DFT results

Q: What does VASP (PBEsol) give for a sample of GaAs grown at 800 °C (anion share 0) with 10^17 Mg and 10^15 O dopant atoms per cubic centimeter?
A: The log₁₀ of the free-hole density nh in cm⁻³ is 17.44, the log₁₀ of the concentration of compensating charges in cm⁻³ is 14.12 and the thermodynamic supersaturation is 0.739 eV.

Task: estimate the VASP (PBEsol) result for ZnTe doped to 10^18.5 cm⁻³ with arsenic, grown at 900 °C in 10^0 bar of hydrogen with the anion chemical potential a fraction 0.1 of the way from the anion-poor to the anion-rich limit, and subsequently annealed at 375 °C.
Answer: log₁₀ of the free-hole density nh in cm⁻³ 18.44, log₁₀ of the concentration of compensating charges in cm⁻³ 14.09 and thermodynamic supersaturation -0.960 eV

Q: What does HSE (33% exact exchange) defect energies in mass action give for Zn-doped GaSb (10^20.25 cm⁻³) grown at 700 °C with an anion share of 1?
A: The log₁₀ of the free-hole density nh in cm⁻³ is 20.21 and the thermodynamic supersaturation is -0.220 eV.

Q: What does our DFT code (r2SCAN) give for Be-doped GaAs (10^20.52 cm⁻³) grown at 1000 °C with an anion share of 0.6?
A: The log₁₀ of the free-hole density nh in cm⁻³ is 20.52, the log₁₀ of the concentration of compensating charges in cm⁻³ is 16.61, the log₁₀ solid solubility (cm⁻³) is 20.85 and the thermodynamic supersaturation is -0.241 eV.

Q: What does HSE (25% exact exchange in Si, 33% in Ge) defect energies with mass action give for Al-doped Ge (10^20.2 cm⁻³) grown at 720 °C?
A: The log₁₀ of the free-hole density nh in cm⁻³ is 20.20 and the thermodynamic supersaturation is -0.179 eV.

Q: What does VASP (PBEsol) give for ZnSe, doped with 10^17.7 cm⁻³ Li, grown at 650 °C with anion share 1?
A: The log₁₀ of the free-hole density nh in cm⁻³ is 17.53, the log₁₀ of the concentration of compensating charges in cm⁻³ is 13.54 and the thermodynamic supersaturation is -0.714 eV.

Q: What does our DFT code (r2SCAN) give for GaP with 45% GaAs, doped with 10^18.8 cm⁻³ Mg and 10^18.2 cm⁻³ Te, grown at 1000 °C with anion share 0.78 and 10^−2 bar of hydrogen, annealed at 500 °C?
A: The log₁₀ of the free-hole density nh in cm⁻³ is 18.67, the log₁₀ solid solubility (cm⁻³) is 19.50 and the thermodynamic supersaturation is -0.0765 eV.

Task: estimate the VASP (PBEsol with hybrid band edges) result for Tl-doped SnS (10^19 cm⁻³) grown at 450 °C with an anion share of 0.5.
Answer: log₁₀ of the free-hole density nh in cm⁻³ 19.00 and log₁₀ of the concentration of compensating charges in cm⁻³ 14.04

Task: estimate the HSE (25% exact exchange in Si, 33% in Ge) defect energies with mass action result for Si co-doped with Ga (10^19.97 cm⁻³) and Sn (10^20.7 cm⁻³) and grown at 1200 °C.
Answer: log₁₀ of the free-hole density nh in cm⁻³ 19.97, log₁₀ of the concentration of compensating charges in cm⁻³ 14.31, log₁₀ solid solubility (cm⁻³) 20.07 and thermodynamic supersaturation 0.0893 eV

Task: estimate the VASP (PBEsol with hybrid band edges) result for ZnTe, doped with 10^17.4 cm⁻³ Sb, grown at 920 °C with anion share 0.65.
Answer: log₁₀ of the free-hole density nh in cm⁻³ 17.26, log₁₀ of the concentration of compensating charges in cm⁻³ 15.01 and thermodynamic supersaturation -0.170 eV

Q: What does VASP (PBEsol with hybrid band edges) give for lithium-doped CuI with a dopant concentration of 10^15.5 cm⁻³, grown at 350 °C with anion share 0.4 and a hydrogen partial pressure of 10^0 bar (remark: hydrogen from H2 or its compound with the anion, whichever gives it the lower chemical potential)?
A: The log₁₀ of the free-hole density nh in cm⁻³ is 18.59, the log₁₀ of the concentration of compensating charges in cm⁻³ is 18.43, the log₁₀ solid solubility (cm⁻³) is 21.43 and the thermodynamic supersaturation is -0.734 eV.

Task: estimate the VASP (PBEsol with hybrid band edges) result for BP doped to 10^17.65 cm⁻³ with silicon, grown at 900 °C in 10^−3 bar of hydrogen with the anion chemical potential a fraction 0 of the way from the anion-poor to the anion-rich limit, and subsequently annealed at 575 °C.
Answer: log₁₀ of the free-hole density nh in cm⁻³ 17.48, log₁₀ solid solubility (cm⁻³) 18.45 and thermodynamic supersaturation -0.355 eV